Calculated properties

| formula | space group | functional | result |
|---|---|---|---|
| Au2InAsSe4 | P1 | r2SCAN+rVV10 | electron effective mass at 7° from the a axis 0.28 m0; me* at 10° from c 0.34 m0; conduction-band effective mass 8° off the ac-plane normal 2.2 m0 |
| CsUOsO6 (cesium uranium osmium oxide) | Imma, orthorhombic | r²SCAN | c-axis electron effective mass 1.7 m0; conduction-band effective mass along a 3.2 m0; conduction-band effective mass along b 6.1 m0 |
| Mg(SCN)2·4H2O | P21/c, monoclinic | r2SCAN+rVV10 | CB effective mass me* at 5° from the a* direction 0.75 m0; conduction-band effective mass along b 0.87 m0; me* at 5° from c 0.93 m0 |
| Cs8As2Te | Immm, orthorhombic | r2SCAN+rVV10 | conduction-band effective mass along b 0.33 m0; conduction-band effective mass along a 0.40 m0; c-axis electron effective mass 0.43 m0 |
| CaAs2O6 | P63/mcm, hexagonal | r²SCAN | electron mass m* in the basal (ab) plane 0.48 m0; c-axis electron effective mass 0.64 m0 |
| SrFe3Cr9O19 (strontium iron chromium oxide) | P63/mmc, hexagonal | r2SCAN+U | electron mass m* in the basal (ab) plane 3.8 m0 |
| C6H9ClN2 | P-1, triclinic | r2SCAN+rVV10 | electron effective mass at 20° from the b axis 0.88 m0; me* at 23° from [1−11] 3.6 m0; CB effective mass me* at 20° from the a* direction 16 m0 |
| Cu10Co4MnSn5S20 | I-4, tetragonal | r²SCAN | electron mass m* in the basal (ab) plane 0.66 m0 |
| LiCdCoF6 (lithium cadmium cobalt fluoride) | C2/c, monoclinic | r2SCAN+U | conduction-band effective mass along a 8.8 m0; conduction-band effective mass along b 15 m0 |
| Na3Ca2RuO6 (sodium calcium ruthenium oxide) | C2/m, monoclinic | r²SCAN | electron effective mass at 4° from the a axis 7.2 m0; conduction-band effective mass along b 17 m0; electron effective mass along a direction 4° from the reciprocal axis c* 30 m0 |
| Na3Sc3MoO8 (sodium scandium molybdenum oxide) | C2/m, monoclinic | r2SCAN+U | conduction-band effective mass along b 1.2 m0; c-axis electron effective mass 6.0 m0 |
| RbK3Zn2H8 (rubidium potassium zinc hydride) | P-3m1, trigonal | r²SCAN | electron mass m* in the basal (ab) plane 1.1 m0; c-axis electron effective mass 0.88 m0 |
| BaGa2UCl8 (barium gallium uranium chloride) | Pmmm, orthorhombic | r2SCAN+rVV10 | conduction-band effective mass along a 8.1 m0; conduction-band effective mass along b 29 m0 |
| C4H4Cl6Ga2N2 | P21/c, monoclinic | r2SCAN+rVV10 | c-axis electron effective mass 13 m0; conduction-band effective mass along b 36 m0 |
| Pb3(IO3)2Cl4 | C2/c, monoclinic | r²SCAN | me* at 2° from c 0.94 m0; conduction-band effective mass along b 2.5 m0; CB effective mass me* at 2° from the a* direction 5.0 m0 |
| EuGeRuO6 | P312 | r²SCAN | c-axis electron effective mass 22 m0 |
| Rb2GeBr2Cl4 | I4/mmm, tetragonal | r2SCAN+rVV10 | electron mass m* in the basal (ab) plane 0.51 m0; c-axis electron effective mass 0.39 m0 |
| Gd4Zr3O12 (gadolinium zirconium oxide) | P1, triclinic | r²SCAN | electron effective mass at 18° from the a axis 2.0 m0; electron effective mass at 37° from the b axis 2.9 m0; electron effective mass along a direction 26° from the reciprocal axis c* 8.2 m0 |
| Ba2NpO2(PO4)2 | C2/m | r²SCAN | conduction-band effective mass along b 3.6 m0 |
| KPb2Br5 (potassium lead bromide) | I4/mcm, tetragonal | r2SCAN+rVV10 | electron mass m* in the basal (ab) plane 0.37 m0; c-axis electron effective mass 12 m0 |
| BaGaNbO5 (barium gallium niobium oxide) | C2/c, monoclinic | r²SCAN | me* at 3° from c 0.70 m0; conduction-band effective mass along b 2.0 m0; CB effective mass me* at 3° from the a* direction 3.1 m0 |
| GdPdSbO6 | P312 | r²SCAN | electron mass m* in the basal (ab) plane 2.1 m0; c-axis electron effective mass 3.9 m0 |
| TeSe3O | P1, triclinic | r2SCAN+rVV10 | electron effective mass at 5° from the b axis 0.77 m0; electron effective mass at 21° from the a axis 1.7 m0; me* at 13° from [101] 2.8 m0 |
| LaMo(PO4)2 | P-3m1, trigonal | r2SCAN+U | electron mass m* in the basal (ab) plane 20 m0; c-axis electron effective mass 44 m0 |